Computed values

CH₃CHOH adsorbed on Mo(110) already carrying 8.9 Cl adatoms per square nanometre, 1.12 nm² cell by rev-vdW-DF2 (remark: the layer rearranges into a higher form than its reference, and a lower one may exist; an adsorbed state may be short-lived) → net QTAIM charge on the adsorbate -0.37 e, adsorbate-induced work function change -0.19 eV, harmonic ν_max of the adsorbate 3289 cm^-1
MoCl5 adsorbed on Si-terminated Mo3Si(110) precovered with 8.9 Si per nm², 1.35 nm² cell by rev-vdW-DF2 (remark: it may split as it lands) → net QTAIM charge on the adsorbate -1.45 e, adsorbate-induced work function change 0.73 eV, harmonic ν_max of the adsorbate 377 cm^-1
Al(CH3)3 adsorbed on Al-terminated θ-CuAl2(001) precovered with 6.8 I per nm², 1.46 nm² cell by rev-vdW-DF2 (remark: the surface itself rearranges) → net QTAIM charge on the adsorbate -0.04 e, adsorbate-induced work function change 0.26 eV, harmonic ν_max of the adsorbate 3000 cm^-1
HI adsorbed on Ru(0001) precovered with 2.9 tmm per nm², 1.02 nm² cell, tmm: trimethylenemethane by rev-vdW-DF2 → net QTAIM charge on the adsorbate 0.00 e, adsorbate-induced work function change 0.16 eV, harmonic ν_max of the adsorbate 2174 cm^-1
CHCCHCHC adsorbed on the Ir (100) facet by rev-vdW-DF2 → net QTAIM charge on the adsorbate -0.64 e, ΔΦ_ads at an area of 1.19 nm² per adsorbate -0.72 eV, harmonic ν_max of the adsorbate 3078 cm^-1
Al(CH₃)₂ClF adsorbate on the Al/Ru-terminated RuAl(110) facet by rev-vdW-DF2 (remark: an adsorbate has partly split) → net QTAIM charge on the adsorbate -0.61 e, ΔΦ_ads at an area of 1.01 nm² per adsorbate -0.21 eV, harmonic ν_max of the adsorbate 3015 cm^-1
N₂H₄-adsorbed hydroxylated m-HfO₂ (001) surface, 7.6 bridging OH groups/nm², coverage 0.95 per nm², intact by r²SCAN+rVV10 → net atoms-in-molecules (Bader) charge on the adsorbate 0.12 e, vacuum level shift ΔE_vac due to adsorption -0.98 eV
CH₂CHCH adsorbed on the Rh (100) facet by rev-vdW-DF2 → net QTAIM charge on the adsorbate -0.29 e, ΔΦ_ads at an area of 1.16 nm² per adsorbate -0.48 eV, harmonic ν_max of the adsorbate 3016 cm^-1
Al(CH3)3 adsorbed on Al-terminated Al3Ta(110) precovered with 5.7 I per nm², 1.4 nm² cell by rev-vdW-DF2 (remark: the layer rearranges into a higher form than its reference, and a lower one may exist; it may split as it lands) → net QTAIM charge on the adsorbate -0.02 e, adsorbate-induced work function change -0.16 eV, harmonic ν_max of the adsorbate 3072 cm^-1
Si₂Cl₆ on Co/Si-terminated CoSi(100) with preadsorbed acac (2.6 nm⁻²), 1.56 nm² cell, acac: acetylacetonate by rev-vdW-DF2 → net QTAIM charge on the adsorbate 0.00 e, adsorbate-induced work function change 0.15 eV, harmonic ν_max of the adsorbate 596 cm^-1
SiF₄ on the fully Si–Cl terminated Si(111) surface, coverage 0.87 per nm², intact by r²SCAN+rVV10 → net atoms-in-molecules (Bader) charge on the adsorbate -0.01 e, vacuum level shift ΔE_vac due to adsorption 0.02 eV